1. CoCr2Se4 (space group C2/m), at 300 K: r²SCAN κph ∥ a 2.5 W/mK, b-direction phonon thermal conductivity kph 3.9 W/mK, c-axis phonon thermal conductivity kph 3.7 W/mK
2. α-Ta3Ge, calculated at 600 K: r²SCAN (remark: metallic, and in good metals electrons carry most of the heat; the lattice part leaves out scattering by electrons, so may be too high) κph ∥ a 2.3 W/mK, b-direction phonon thermal conductivity kph 2.3 W/mK, c-axis phonon thermal conductivity kph 3.8 W/mK
3. otavite (cadmium(II) carbonate), calculated at 300 K: r²SCAN κph ∥ a 4.4 W/mK, b-direction phonon thermal conductivity kph 4.4 W/mK, c-axis phonon thermal conductivity kph 4.1 W/mK
4. LiSr2CoN2 (space group P42/mnm, #136), calculated at 300 K: r²SCAN lattice thermal conductivity κL 9.0 W/mK, monoisotopic lattice thermal conductivity 9.1 W/mK, lattice thermal conductivity κL for 100 nm grains 6.0 W/mK, phononic thermal diffusivity 4.6 mm²/s, CV per unit volume 1.98 MJ/(m³ K), heat-capacity-weighted mean anharmonic linewidth relative to frequency (%) 1.6